Calculated properties

rev-vdW-DF2//r2SCAN+rVV10 predicts that the reaction [C4H9S]* + HfCpCl3 → Cl* + [C4H9S]Hf(C5H5)Cl2 (HfCpCl3 = trichloro(cyclopentadienyl)hafnium) at a full inhibitor layer of butanethiol (bound by BuSH + OH* → C4H9S* + H2O; 3.3 per nm²) on amorphous HfO2 with 6.7 OH per nm² (1.19 nm² cell) (remark: not checked against measurements; from a constrained structure, not a true saddle; one patch of a glass that a learned potential made; the constraint may raise the top; the products lie above the transition state) has a ΔETS (vs. separated reactants) of -0.01 eV.
transition-state theory on rev-vdW-DF2//r2SCAN+rVV10 gives H2 adsorbed on a full inhibitor layer of CF3COOH (bound by CF3COOH → C2O2F3* + ½ H2; 5.6 per nm²) on bare TiN(100) slab (in-plane cell area 1.78 nm²) (remark: r2SCAN+rVV10 missed its lab check on layers' densities and losses) a base-10 logarithm of the rate constant for desorption of the intact molecule in s⁻¹ at 150 °C of 11.7, a base-10 logarithm of the rate constant for desorption of the intact molecule in s⁻¹ at 250 °C of 11.6, a base-10 logarithm of the rate constant for desorption of the intact molecule in s⁻¹ at 350 °C of 11.5 and a base-10 logarithm of the rate constant for desorption of the intact molecule in s⁻¹ at 450 °C of 11.4.
transition-state theory on r2SCAN+rVV10 predicts that the reaction Ru(PhEt)(Et-chd) → Ru(Et-chd)* + PhEt* (Ru(PhEt)(Et-chd) = (1-ethyl-1,4-cyclohexadiene)(ethylbenzene)ruthenium) at a full inhibitor layer of acetylacetone (enol) (bound by Hacac → C5H7O2* + ½ H2; 2.7 per nm²), less one molecule per cell, on bare Cu(111) (1.48 nm² cell, gas at 10 Pa) (remark: not checked against measurements; from a constrained structure, not a true saddle; the inhibitors move aside, over an unknown barrier; with estimated vibrations) has an Arrhenius activation energy for reaction from the adsorbed state (250 °C) of 0.32 eV, a log₁₀ of the Arrhenius prefactor for the surface reaction starting from the adsorbed state, in s⁻¹, at 250 °C of 14.0, a log10 of the rate constant from the adsorbed state in s⁻¹ at 250 °C of 11.0, a base-10 logarithm of the reverse rate coefficient in s⁻¹ at 250 °C of 10.5 and a log10(r_fwd / s⁻¹) per site at 250 °C, reverse reaction neglected of 4.1.
transition-state theory on rev-vdW-DF2//r2SCAN+rVV10 gives the reaction Mo(cht)(CO)3 → C10H7MoO3* + H* (by C-H scission; Mo(cht)(CO)3 = tricarbonyl(cycloheptatriene)molybdenum) at a full inhibitor layer of 3-hexyne (bound by hexyne → C6H9* + ½ H2; 3.4 per nm²) on W (110), bare (10 Pa gas pressure, 1.48 nm² cell) (remark: not checked against measurements; assumes that the H is carried off; from a constrained structure, not a true saddle; the top may be a constrained point on the way into the layer; with estimated vibrations) a log10 of the net rate per site in s⁻¹ at 150 °C, ignoring competing reactions of -33.3, a log10 of the net rate per site in s⁻¹ at 250 °C, ignoring competing reactions of -27.8 and a log10 of the net rate per site in s⁻¹ at 350 °C, ignoring competing reactions of -24.1.
transition-state theory on rev-vdW-DF2//r2SCAN+rVV10 predicts that the reaction Ru(EtCp)2 → C14H17Ru* + H* (by C-H scission; Ru(EtCp)2 = bis(ethylcyclopentadienyl)ruthenium) at a full inhibitor layer of 1,3-diisopropylimidazol-2-ylidene (bound by IiPr → C9H15N2* + ½ H2; 1.9 per nm²), less one molecule per cell, on Ru (0001), bare (10 Pa gas pressure, 1.57 nm² cell) (remark: not checked against measurements; with estimated vibrations) has an Arrhenius activation energy for reaction from the adsorbed state (250 °C) of 0.05 eV, a log10 of the rate constant from the adsorbed state in s⁻¹ at 250 °C of 12.6, a base-10 logarithm of the reverse rate coefficient in s⁻¹ at 250 °C of 5.0 and a log10 of the reactive sticking coefficient at 250 °C of 0.0.
transition-state theory on optB88-vdW//r2SCAN+rVV10 gives the reaction O-[C3H9Si]* + Si(OH)(OtBu)3 → O-Si(OtBu)3* + [C3H9Si]OH (Si(OH)(OtBu)3 = tris(tert-butoxy)(hydroxy)silane) at a full inhibitor layer of (dimethylamino)trimethylsilane (bound by SiMe3(NMe2) + H* → SiC3H9* + C2H7N; 0.7 per nm²) on methylated amorphous SiO2 (a model of SiOCH), with 2.8 Si-CH3 and 1.4 OH per nm² (1.45 nm² cell, gas at 10 Pa) (remark: not checked against measurements; a higher saddle may lie on the way; from a constrained structure, not a true saddle; one patch of a glass that a learned potential made; the slab may have a lower form; with estimated vibrations) a log10 of the net rate per site in s⁻¹ at 150 °C, ignoring competing reactions of -28.7, a log10 of the net rate per site in s⁻¹ at 250 °C, ignoring competing reactions of -23.9 and a log10 of the net rate per site in s⁻¹ at 350 °C, ignoring competing reactions of -20.7.
r2SCAN+rVV10 gives the reaction Mo(PhEt)2 → Mo(PhEt)* + PhEt (Mo(PhEt)2 = bis(ethylbenzene)molybdenum) on amorphous Al2O3 with 7.2 × 10¹⁴ F atoms/cm² (in-plane cell area 2.22 nm²) (remark: this method missed its lab check on barriers; a higher saddle may lie on the way; a lower path may exist; a structure isn't fully relaxed; one patch of a glass that a learned potential made; the saddle covers only part of the step; the slab has a lower form) a ΔETS (vs. separated reactants) of 1.03 eV.